Calculated properties

At the hybrid DFT (HSE06) level, AgCuGa2TeS3 (Cm) shows a formation energy from the elements of -0.56 eV per atom.